{"compound": "trigonal RuCrMo2N4", "space_group": "P3m1", "system": "P3m1 ordering, 9% unlike pairs", "method": "RPA@r2SCAN", "total energy with respect to the P-3m1 configuration with 18% unlike-atom pairs [meV/atom]": 85.99}